Computed values

tetragonal SnPbLa2O6 (space group #123); r²SCAN; volume 15.3 Å³/atom